First-principles data

With LDA, we obtain for a lead substitutional on silver (site 1 of 2) in orthorhombic silver oxide in Cmme (1-in-16 doping, with +1.6% equibiaxial strain parallel to (110)) (remark: doubtful: it includes the strain energy of another functional's geometry) a substitutional energy of -0.47 eV.
Calculations on a cobalt substitutional on indium in monoclinic ordered Sc$_{0.6}$In$_{0.4}$N in C2/m (1 of 6 replaced) with MACE-MPA-0 (machine-learned potential) yield a substitutional energy of 0.84 eV.